Crystal & Symmetry & System & measured & Theory & Remark & Result \\
\hline
Ta2V3Si & P63/mmc & (20-21) surface & - & DFT (PBEsol) & - & surface energy γ 2.9 J m⁻² \\
GeSbTe$_{3}$ & R3m & - & - & r²SCAN+rVV10 & - & ρ 6.37 g/cm3; decomposition energy (negative if stable) 44 meV/atom; cohesive energy (E$_{coh}$) 2.94 eV/atom; electronic DOS g(E$_{F}$) 0.52 per eV per atom \\
zinc-blende cadmium selenide & - & Zn interstitial defect ($\mathrm{Zn_{i}}$) & - & a hydrogen-like model (on r²SCAN's band mass) & a hydrogen-like estimate & donor transition level below the conduction band minimum 0.02 eV; distance of the deepest charge transition level from the closer band edge 0.06 eV \\
ThCr2Si2-type SmCo2Si2(1 0 3) surface & - & no spin & - & DFT (PBEsol) & - & workfunction 4.1 eV \\
Pb$_{15}$Zr$_{16}$VO$_{48}$ (lead zirconium vanadium oxide) & P1 & - & - & r2SCAN meta-GGA & - & maximum atomic magnetic moment μ$_{max}$ 0.83 Bohr magnetons; saturation magnetic polarisation J$_{s}$ 0.01 T \\
Zn$_{2}$OSe & I-42d & - & - & py-sc-fermi, on r²SCAN's energies with HSE06's band edges & - & Fermi level relative to the VBM at 300 K 0.76 eV; log10 of the free hole concentration in cm⁻³ at 300 K 7.8; common logarithm of the number of dissolved acceptor impurity atoms per cubic centimetre 19.0 \\
Ir$_{7}$Ga intermetallic & Fm-3m & - & - & r2SCAN meta-GGA & - & formation energy from the elements -0.1 eV/atom \\
ScPt$_{2}$Si (scandium platinum silicide) & Cmcm & (130) slab & - & the study of adsorption in HSE06+D4 (starting from r²SCAN's structures) & - & H adsorption energy (HSE06+D4) -0.81 eV; adsorption energy E$_{ads}$ of CO calculated using HSE06 with the D4 dispersion correction -1.34 eV; HSE06+D4 adsorption energy difference ΔE_H* − ΔE_CO* 0.53 eV \\
Ag2ZnAlF7 & Imma & - & - & r2SCAN meta-GGA & - & volume per atom 13 Å^3/atom \\
V$_{3}$C$_{2}$ (vanadium carbide) & Cmcm & - & - & r²SCAN+rVV10 & - & ρ 6.09 g/cm3; decomposition energy (negative if stable) 21 meV/atom; cohesive energy (E$_{coh}$) 6.66 eV/atom; electronic DOS g(E$_{F}$) 0.44 per eV per atom \\
Sc$_{3}$Te$_{4}$ (scandium telluride) & R3m & - & - & r²SCAN+rVV10 & - & formation energy from the elements -1.4 eV/atom \\
La$_{2}$CoO$_{4}$ (lanthanum cobalt oxide) & P4$_{2}$/ncm & - & - & HSE06 hybrid DFT & - & theoretical E$_{gap}$ 3.3 eV \\
SmMoO4F & P21/c & - & - & HSE06 hybrid DFT & 4f moments left out & magnetic moment 0.0 μ_B/atom \\
Ta$_{5}$Mo$_{2}$ intermetallic & I4/mmm & - & - & r2SCAN meta-GGA & - & bulk modulus K 218 GPa \\
RbTaWO$_{6}$ (rubidium tantalum tungsten oxide) & Imma & - & - & r²SCAN+rVV10 & - & ρ 6.57 g/cm3; decomposition energy (negative if stable) 7 meV/atom; cohesive energy (E$_{coh}$) 6.55 eV/atom \\
TiNiSi-type MnNiGe & - & - & - & r2SCAN meta-GGA & - & volume per atom 13 Å^3/atom \\
CuAu-I InAlAs$_{2}$ & - & neutral In-site vacancy (VIn) & - & r²SCAN+rVV10 & - & change in total supercell magnetisation on introducing a vacancy 2.59 Bohr magnetons \\
Ba7Pb(O2)8 & I4mm & - & - & PBE0 & - & theoretical E$_{gap}$ 4.8 eV \\
Pb8Zr5Ti3O24 & Pm & Ni on Zr's site & - & the study of a defect (r²SCAN, along one configuration coordinate) & - & full width at half maximum of the defect emission at 300 K 0.69 eV; Huang-Rhys factor of the defect 16.5 \\
TaBSe & R-3m & - & - & r²SCAN+rVV10, quasi-harmonic to first order & - & α$_{V}$/3 at 300 K (r2SCAN) 6.5 10⁻⁶/K; r2SCAN average linear TEC in the range 300–1000 K 7.5 10⁻⁶/K; average Grüneisen parameter at 300 K (r2SCAN) 0.50; isochoric temperature derivative of pressure at 300 K from r2SCAN 1.10 MPa/K; α$_{a}$ (300 K, r2SCAN) 6.0 10⁻⁶/K; r2SCAN lattice thermal expansion coefficient (1/b)(db/dT) at 300 K 6.0 10⁻⁶/K \\
Ca3Ag2Al7 & R-3m & (0001) surface & - & RPBE & - & adsorption energy of intact N$_{2}$ (RPBE) -0.16 eV \\
chalcopyrite zinc germanium phosphide & - & - & band gap 2.2 eV & HSE06 hybrid DFT & - & theoretical E$_{gap}$ 1.9 eV \\
GaCr$_{4}$Te$_{8}$ (gallium chromium telluride) & F-43m & - & - & r2SCAN meta-GGA & - & maximum atomic magnetic moment μ$_{max}$ 3.12 Bohr magnetons; saturation magnetic polarisation J$_{s}$ 0.36 T; absolute DOS spin polarization at E$_{F}$ 65 %; E(lowest non-FM order) − E(FM) 9 meV per magnetic atom \\
ZnSnSb$_{2}$ (zinc tin antimonide) & I-42d & (101) slab & - & r2SCAN meta-GGA & - & surface energy γ 0.6 J m⁻² \\
KGeO(AsO4) & Cmce & (001) surface & - & r2SCAN meta-GGA & - & surface energy γ 0.2 J m⁻² \\
PdSeO$_{4}$ (palladium selenate) & C2/c & - & - & r2SCAN meta-GGA & - & conduction-band density of states effective mass 6.83 m_0; density of states effective mass of holes m$_{dh}$ 6.65 m_0; minimum interband spacing to the next-higher band over near-edge electron states 0.00 eV; effective electron mass m$_{n}$* in the direction of lowest mass 2.15 m_0; electron effective mass in the heaviest direction 5.51 m_0; magnitude of the exchange splitting of the conduction band edge 0.00 eV \\
InSbSe$_{2}$ & R-3m & - & - & r²SCAN+rVV10 & - & bulk modulus K 44 GPa \\
Cu$_{3}$HfTe$_{4}$ (copper hafnium telluride) & P-43m & - & - & r2SCAN meta-GGA & - & shear modulus μ 16 GPa; tensile modulus 41 GPa \\
Ta$_{4}$W$_{5}$ intermetallic & I4/mmm & (310) slab & - & r2SCAN meta-GGA & - & workfunction 4.0 eV \\
PtAg$_{5}$ intermetallic & P-3m1 & - & - & r2SCAN meta-GGA & - & ρ 12.12 g/cm3; decomposition energy (negative if stable) 8 meV/atom; cohesive energy (E$_{coh}$) 3.36 eV/atom; electronic DOS g(E$_{F}$) 0.30 per eV per atom \\
V$_{5}$O$_{9}$ (vanadium oxide) & P1 & - & - & r²SCAN+U & - & bulk modulus K 203 GPa \\
Ba$_{3}$Si$_{2}$As$_{4}$ & C2/c & (24-1) slab & - & r2SCAN meta-GGA & - & surface energy γ 0.5 J m⁻² \\